CdPb5O6, sheet by DFT-r2SCAN (remark: doubtful) → EA 2.06 eV
TiZnAl (P6_3/mmc) by DFT-PBEsol → elastic modulus C44 98.33 GPa, Poisson's ratio (Hill) 0.203, speed of sound (longitudinal, polycrystalline) 6.777 km s⁻¹, shear sound speed (polycrystalline) 4.137 km s⁻¹, elastic-constant Debye temperature T_D 550.4 K
BaSnHf2O6 (Pmm2) by DFT-r2SCAN → cell volume per atom 14.3 A^3/atom
RuCoPbO6 (P312) by PET-OMat-S (machine-learned potential) → bulk modulus B 75 GPa